{"compound": "Cr3Co3GaAs2", "space_group": "No. 189", "method": "DFT-PBE", "maximum local moment m_max [Bohr magnetons]": 2.58, "μ_0M_s [T]": 0.00, "abs((N_↑ − N_↓)/(N_↑ + N_↓)) at E_F [%]": 0.0, "energy of the lowest non-ferromagnetic order relative to the ferromagnetic state [meV per magnetic atom]": -83}
{"compound": "CdI2-type CoI2", "method": "r2SCAN+U+rVV10", "maximum local moment m_max [Bohr magnetons]": 2.62, "μ_0M_s [T]": 0.00, "energy of the lowest non-ferromagnetic order relative to the ferromagnetic state [meV per magnetic atom]": -4}
{"compound": "Zr2AgAl3", "space_group": "No. 194", "method": "DFT-r2SCAN", "maximum local moment m_max [Bohr magnetons]": 0.44, "μ_0M_s [T]": 0.15, "abs((N_↑ − N_↓)/(N_↑ + N_↓)) at E_F [%]": 22, "energy of the lowest non-ferromagnetic order relative to the ferromagnetic state [meV per magnetic atom]": 11}
{"compound": "HgMnS2", "space_group": "No. 160", "method": "DFT-r2SCAN", "maximum local moment m_max [Bohr magnetons]": 4.18, "μ_0M_s [T]": 0.00, "energy of the lowest non-ferromagnetic order relative to the ferromagnetic state [meV per magnetic atom]": -81}
{"compound": "ScNi5", "space_group": "No. 191", "method": "DFT-r2SCAN", "maximum local moment m_max [Bohr magnetons]": 0.52, "μ_0M_s [T]": 0.30, "abs((N_↑ − N_↓)/(N_↑ + N_↓)) at E_F [%]": 50, "energy of the lowest non-ferromagnetic order relative to the ferromagnetic state [meV per magnetic atom]": 26}
{"compound": "RbEuO2", "space_group": "No. 166", "method": "DFT-PBE", "maximum local moment m_max [Bohr magnetons]": 6.04, "μ_0M_s [T]": 0.95, "abs((N_↑ − N_↓)/(N_↑ + N_↓)) at E_F [%]": 100, "energy of the lowest non-ferromagnetic order relative to the ferromagnetic state [meV per magnetic atom]": 1}
{"compound": "Co2B2O5", "space_group": "No. 5", "method": "DFT-r2SCAN", "maximum local moment m_max [Bohr magnetons]": 2.40, "μ_0M_s [T]": 0.00, "energy of the lowest non-ferromagnetic order relative to the ferromagnetic state [meV per magnetic atom]": -31}
{"compound": "BeNiF5", "space_group": "P4/n", "method": "DFT-r2SCAN", "maximum local moment m_max [Bohr magnetons]": 0.77, "μ_0M_s [T]": 0.00}
{"compound": "Mn3Rh4Sb3", "space_group": "No. 44", "method": "r2SCAN+rVV10", "maximum local moment m_max [Bohr magnetons]": 4.01, "μ_0M_s [T]": 0.85, "abs((N_↑ − N_↓)/(N_↑ + N_↓)) at E_F [%]": 39, "energy of the lowest non-ferromagnetic order relative to the ferromagnetic state [meV per magnetic atom]": 54.8}
{"compound": "GdRuOs", "space_group": "No. 74", "method": "DFT-r2SCAN", "maximum local moment m_max [Bohr magnetons]": 7.15, "μ_0M_s [T]": 1.33, "abs((N_↑ − N_↓)/(N_↑ + N_↓)) at E_F [%]": 10}
{"compound": "UScCoIr5", "space_group": "No. 123", "method": "DFT-PBE", "maximum local moment m_max [Bohr magnetons]": 1.22, "μ_0M_s [T]": 0.00, "abs((N_↑ − N_↓)/(N_↑ + N_↓)) at E_F [%]": 0.0, "energy of the lowest non-ferromagnetic order relative to the ferromagnetic state [meV per magnetic atom]": -7}
{"compound": "CmTa4C5", "space_group": "No. 166", "method": "DFT-r2SCAN", "maximum local moment m_max [Bohr magnetons]": 6.33, "μ_0M_s [T]": 0.65, "abs((N_↑ − N_↓)/(N_↑ + N_↓)) at E_F [%]": 7, "energy of the lowest non-ferromagnetic order relative to the ferromagnetic state [meV per magnetic atom]": 16}